Calculated properties

crystal	space group	case	method	remark	result
TiSi2	Cmcm, No. 63	In diffusion via vacancies, on Si's site, paired with a vacancy of Si, axes a < c < b	DFT-r2SCAN	not checked against measurements; activation energies built on it missed their lab check	E_m along [100] 0.81 eV; upper bound on the migration barrier within the (010) plane 0.84 eV; upper bound on the migration barrier for three-dimensional diffusion 2.27 eV; energy of the highest solute–vacancy exchange transition state above the lowest-energy solute–vacancy pair 0.30 eV
TaN	P-6m2, No. 187	Ir diffusing interstitially	optB86b-vdW on r2SCAN geometries	not checked against measurements	migration barrier within the (001) plane 2.12 eV; upper bound on the migration barrier for three-dimensional diffusion 3.74 eV; solution energy at the highest saddle point, relative to bulk Ir 14.30 eV
Nb2N	P-31m, No. 162	Ga diffusion via vacancies, on Nb's site, paired with a vacancy of Nb	RPBE on r2SCAN geometries	not checked against measurements; activation energies built on it missed their lab check	migration barrier within the (001) plane 3.04 eV; upper bound on the migration barrier for three-dimensional diffusion 3.44 eV; energy of the highest solute–vacancy exchange transition state above the lowest-energy solute–vacancy pair 0.50 eV
diffusion of the O self-interstitial along the (110) twin boundary in monoclinic ZrO2	-	charge 0	DFT-r2SCAN	this method missed its lab check	activation energy for migration along [001] 1.28 eV; E_a for in-plane migration perpendicular to [001] 1.50 eV; migration barrier along the easiest direction, referenced to bulk 0.33 eV; migration barrier in the easiest direction minus the bulk's, plus the segregation energy -0.01 eV
diffusion of the pair of substitutional Ge and a vacancy on Al sites along the Σ5 (310)[001] symmetric tilt grain boundary in CsCl-type IrAl	-	-	DFT-PBEsol	not checked against measurements	activation energy for migration along [001] 1.23 eV; activation energy for migration along [1-30] 3.90 eV; migration barrier along the easiest direction, referenced to bulk -1.32 eV; migration barrier in the easiest direction minus the bulk's, plus the segregation energy -1.91 eV
NbN	P-6m2, No. 187	Re diffusing interstitially	optB86b-vdW on r2SCAN geometries	not checked against measurements	migration barrier within the (001) plane 1.53 eV; activation energy for migration in three dimensions 2.10 eV; solution energy at the highest saddle point, relative to bulk Re 13.67 eV
TaSi2	P6_222, No. 180	Sn diffusing interstitially	PBEsol on r2SCAN geometries	not checked against measurements	E_m along [001] 2.26 eV; upper bound on the migration barrier for three-dimensional diffusion 2.73 eV; solution energy at the highest saddle point, relative to bulk Sn 7.84 eV
IrSi	Pnma, No. 62	Rh diffusing interstitially, axes b < a < c	optB86b-vdW on r2SCAN geometries	not checked against measurements	E_m along [010] 1.68 eV; activation energy for migration in three dimensions 2.42 eV; solution energy at the highest saddle point, relative to bulk Rh 3.28 eV; E_int − E_min, with E_int for the true interstitial and E_min for the lowest-energy form, on a host site 0.03 eV; interstitial migration energy E_m along a path that never takes a substitutional site 2.10 eV
TiC	Fm-3m, No. 225	Sb diffusion via vacancies, on Ti's site, paired with a vacancy of Ti	PBEsol on r2SCAN geometries	not checked against measurements; a lower path may be missing; activation energies built on it missed their lab check	activation energy for migration in three dimensions 5.23 eV; energy of the highest solute–vacancy exchange transition state above the lowest-energy solute–vacancy pair 5.21 eV
IrO2	P4_2/mnm, No. 136	In diffusing interstitially	RPBE on r2SCAN geometries	not checked against measurements; a structure wasn't relaxed in its final electronic state; too small to resolve in some methods	E_m along [001] 0.02 eV; activation energy for migration in three dimensions 1.16 eV
zircon (ZrSiO4)	-	In diffusing interstitially, path: the lowest for long-range travel along one line, charge +1	DFT-PBEsol	not checked against measurements	migration energy ΔE_m 0.12 eV; migration volume (positive if pressure raises the barrier) -0.2 Å3; rate of change of the diffusion barrier with equibiaxial tensile strain in the (001) plane 11 meV/%; dE_m/dε (uniaxial stress ∥ [100], tensile ε > 0) 5 meV/%
Ni2Si	Pnma	Ru migration by the interstitial mechanism, axes b < a < c	DFT-r2SCAN	not checked against measurements	E_m along [010] 1.93 eV; solution energy at the highest saddle point, relative to bulk Ru 5.06 eV
V2AlC	P63/mmc	Zn migration by the interstitial mechanism	DFT-r2SCAN	not checked against measurements	migration barrier within the (001) plane 0.48 eV; upper bound on the migration barrier for three-dimensional diffusion 6.91 eV; solution energy at the highest saddle point, relative to bulk Zn 3.29 eV
Pd2Si	P-62m	Mn migration by the interstitial mechanism	DFT-r2SCAN	not checked against measurements	migration barrier within the (001) plane 2.98 eV; upper bound on the migration barrier for three-dimensional diffusion 3.46 eV; solution energy at the highest saddle point, relative to bulk Mn 3.18 eV
diffusion of the interstitial H along the Σ3 (111)[1-10] symmetric tilt grain boundary in fluorite NiSi2	-	-	DFT-r2SCAN	not checked against measurements	activation energy for migration along [1-10] 0.72 eV; activation energy for migration along [11-2] 0.72 eV; migration barrier along the easiest direction, referenced to bulk 0.45 eV; migration barrier in the easiest direction minus the bulk's, plus the segregation energy -1.13 eV
RuAl	Pm-3m, No. 221	Cr diffusion via vacancies, on Ru's site, paired with a vacancy of Ru	DFT-r2SCAN	not checked against measurements; an upper bound; activation energies built on it missed their lab check	activation energy for migration in three dimensions 2.16 eV; energy of the highest solute–vacancy exchange transition state above the lowest-energy solute–vacancy pair 1.85 eV
Mo3Si	Pm-3n, No. 223	Ta diffusion via vacancies, on Mo's site, paired with a vacancy of Mo	optB86b-vdW on r2SCAN geometries	not checked against measurements; an upper bound; activation energies built on it missed their lab check	E_m along [100] 3.22 eV; upper bound on the migration barrier for three-dimensional diffusion 3.48 eV; energy of the highest solute–vacancy exchange transition state above the lowest-energy solute–vacancy pair 0.87 eV
ScAl	Pm-3m, No. 221	Cd diffusion via vacancies, on Sc's site, paired with a vacancy of Sc	PBEsol on r2SCAN geometries	not checked against measurements; the whole cell distorts, so it may depend on the cell's size; an upper bound; activation energies built on it missed their lab check	activation energy for migration in three dimensions 1.56 eV; energy of the highest solute–vacancy exchange transition state above the lowest-energy solute–vacancy pair 1.06 eV
WN	Pm-3m, No. 221	Sb diffusing interstitially	DFT-r2SCAN	not checked against measurements	activation energy for migration in three dimensions 4.56 eV; solution energy at the highest saddle point, relative to bulk Sb 10.38 eV; E_int − E_min, with E_int for the true interstitial and E_min for the lowest-energy form, on a host site 0.38 eV; interstitial migration energy E_m along a path that never takes a substitutional site 4.18 eV
diffusion of H on interstitial sites along the (110) twin boundary in NiSi of MnP type	-	-	DFT-r2SCAN	not checked against measurements	activation energy for migration along [001] 0.31 eV; activation energy for migration along [1-10] 0.31 eV; migration barrier along the easiest direction, referenced to bulk 0.04 eV; migration barrier in the easiest direction minus the bulk's, plus the segregation energy -0.03 eV
OsAl	Pm-3m, No. 221	Sn diffusion via vacancies, on Al's site, paired with a vacancy of Al	PBEsol on r2SCAN geometries	not checked against measurements; an upper bound; activation energies built on it missed their lab check	activation energy for migration in three dimensions 4.12 eV; energy of the highest solute–vacancy exchange transition state above the lowest-energy solute–vacancy pair 3.68 eV
diffusion of the interstitial F along the Σ5 (310)[001] symmetric tilt grain boundary in L12 Al3Sc	-	-	RPBE	not checked against measurements	activation energy for migration along [1-30] 1.25 eV
Ta	Im-3m, No. 229	Ca diffusion via vacancies, on Ta's site, paired with a vacancy of Ta	optB86b-vdW on r2SCAN geometries	not checked against measurements	activation energy for migration in three dimensions 1.00 eV; energy of the highest solute–vacancy exchange transition state above the lowest-energy solute–vacancy pair 0.12 eV
CoSi2	Fm-3m, No. 225	Be diffusion via vacancies, on Si's site, paired with a vacancy of Si	PBEsol on r2SCAN geometries	not checked against measurements; an upper bound; activation energies built on it missed their lab check	activation energy for migration in three dimensions 1.53 eV; energy of the highest solute–vacancy exchange transition state above the lowest-energy solute–vacancy pair 0.94 eV
NbAl3	I4/mmm, No. 139	Co diffusion via vacancies, on Al's site, paired with a vacancy of Al	optB86b-vdW on r2SCAN geometries	not checked against measurements; activation energies built on it missed their lab check	migration barrier within the (001) plane 1.25 eV; upper bound on the migration barrier for three-dimensional diffusion 1.38 eV; energy of the highest solute–vacancy exchange transition state above the lowest-energy solute–vacancy pair 1.25 eV
NbSi2	P6222	In migration by the interstitial mechanism	PBEsol on r2SCAN geometries	not checked against measurements	E_m along [001] 1.89 eV; activation energy for migration in three dimensions 2.23 eV; solution energy at the highest saddle point, relative to bulk In 6.72 eV
V2N	P-31m, No. 162	Ge diffusing interstitially	PBEsol on r2SCAN geometries	not checked against measurements	migration barrier within the (001) plane 1.78 eV; activation energy for migration in three dimensions 2.78 eV; solution energy at the highest saddle point, relative to bulk Ge 6.62 eV
ZrC	Fm-3m, No. 225	Na diffusion via vacancies, on Zr's site, paired with a vacancy of Zr	optB86b-vdW on r2SCAN geometries	not checked against measurements; activation energies built on it missed their lab check	activation energy for migration in three dimensions 5.61 eV; energy of the highest solute–vacancy exchange transition state above the lowest-energy solute–vacancy pair 4.94 eV
RuSi	Pm-3m, No. 221	Ca diffusion via vacancies, on Ru's site, paired with a vacancy of Ru	RPBE on r2SCAN geometries	not checked against measurements; an upper bound; activation energies built on it missed their lab check	activation energy for migration in three dimensions 3.15 eV; energy of the highest solute–vacancy exchange transition state above the lowest-energy solute–vacancy pair 1.67 eV
MoP	P-6m2, No. 187	Nb diffusing interstitially	RPBE on r2SCAN geometries	not checked against measurements	migration barrier within the (001) plane 1.36 eV; activation energy for migration in three dimensions 1.66 eV; solution energy at the highest saddle point, relative to bulk Nb 7.65 eV; E_int − E_min, with E_int for the true interstitial and E_min for the lowest-energy form, on a host site 0.66 eV; interstitial migration energy E_m along a path that never takes a substitutional site 0.70 eV
HfB2	P6/mmm, No. 191	Ti diffusing interstitially	RPBE on r2SCAN geometries	not checked against measurements	migration barrier within the (001) plane 1.07 eV; activation energy for migration in three dimensions 1.20 eV; E_int − E_min, with E_int for the true interstitial and E_min for the lowest-energy form, on a host site 0.37 eV; interstitial migration energy E_m along a path that never takes a substitutional site 0.71 eV
Ta2AlC	P63/mmc	Mn migration by the interstitial mechanism	RPBE on r2SCAN geometries	not checked against measurements	migration barrier within the (001) plane 0.26 eV; upper bound on the migration barrier for three-dimensional diffusion 5.80 eV; solution energy at the highest saddle point, relative to bulk Mn 2.18 eV